Simulation summary

YCuOTe in #129 / mTASK / calculated band gap: 2.27 eV
spinel zinc silicate / HSEsol+SOC / calculated band gap: 4.68 eV [lab value: Zn2SiO4 (willemite, R-3): band gap = 5.4 eV]
BaCaOS in #186 / PBEsol / calculated band gap: 3.25 eV
HfTiNbIn in #99 / HSE06 / calculated band gap: 0.00 eV
MoGeO2 in C2/m, -3% biaxial strain in the (010) plane / r2SCAN / calculated band gap: 0.00 eV
TiTaMoRu in P4mm / TPSS / calculated band gap: 0.00 eV
TiSn2 in #140 / HSE06 / calculated band gap: 0.00 eV
Zr3InB4 in #47 / r2SCAN / calculated band gap: 0.00 eV
YAgSSe in #166 / DD-r2SCANH / calculated band gap: 2.70 eV
AlBN2 in #31, under biaxial strain of -0.5% in the (001) plane / DD-PBE0 / calculated band gap: 6.07 eV
InGa6P7 in #44, under biaxial strain of +2.4% in the (001) plane / HSE06 / calculated band gap: 1.88 eV
In4AsBi3 in P-43m / PBEsol / calculated band gap: 0.00 eV